Computed values

According to DFT (r2SCAN), CoHf₃Te₆ (space group R-3) has a B0 of 46 GPa.

At the DFT (r2SCAN) level, Pb(CO₃)₂ (space group I-42d) shows a density of 3.85 g/cc, an energy relative to the most stable decomposition products of 137 meV per atom and a cohesive energy of 5.05 eV atom⁻¹.

According to DFT (r2SCAN), a ScCoGa(110) slab (space group Pnma) has an E_vac − EF of 3.89 eV.

According to DFT (r2SCAN), KNaSnS₃ (space group Pnma) has a magnetic moment of 0.00 μ_B/atom.

According to DFT (r2SCAN), CsCo₄₃Ni₂ (space group P-31m) has a V/N of 12.1 Å3/atom.

At the r2SCAN+rVV10 level, ordered ZnSe₀.₁₂₅S₀.₈₇₅ (space group Pmn2₁) shows a density of 4.35 g/cc, an energy relative to the most stable decomposition products of 7 meV per atom and a cohesive energy of 3.30 eV atom⁻¹.

According to DFT (r2SCAN), interstitial H in Ca3Pd2 (space group R-3) has a binding energy of an extra hydrogen atom to the host lattice of 0.67 eV, a volume change on inserting one H atom of -7.7 Å^3 and a ΔM_tot of the cell on adding one H atom of 0.00 μB.

At the hybrid DFT (HSE06) level, Sr₃LaSbTe₃ (space group P4/mmm) shows a calculated direct band gap of 0.65 eV and a calculated Eg^SOC of 0.43 eV.

According to the study of doping limits (r2SCAN, against HSE06's band edges), Be₂TiO₄ (space group R-3) has a p-type dopability limit above the valence band edge of 1.35 eV and a CBM energy minus n-type Fermi-level pinning energy of 0.42 eV.

At the hybrid DFT (HSE06) level, Bi₅Sc₃O₁₂ (space group I-43m) shows a calculated direct band gap of 3.78 eV.

According to DFT (r2SCAN), LaRuOsSi₂ (space group I-4m2) has a ΔHf of -0.85 eV atom⁻¹.

According to hybrid DFT (HSE06), TcB₃O₈ (space group P2₁) has a calculated E_gap of 3.87 eV.

At the r2SCAN+rVV10 level, PdP4F12 (space group I-43m) shows a density of 2.91 g/cc, an energy relative to the most stable decomposition products of 13 meV per atom and a cohesive energy of 4.18 eV atom⁻¹.

At the DFT (PBEsol) level, HfCu₆Ga₂Al₂Ge₂ (space group Immm) shows a modulus of rigidity of 58 GPa and a Young's modulus (Y) of 150 GPa.

According to DFT (r2SCAN), Ba₂Sr₄Hf₃O₁₀S₂ (space group I4/mmm) has a density of 6.38 g/cc and a cohesive energy of 6.42 eV atom⁻¹.

According to DFT (r2SCAN), CsZr14Ga4Si8Bi2 (space group Immm) has a ΔHf of -0.85 eV atom⁻¹.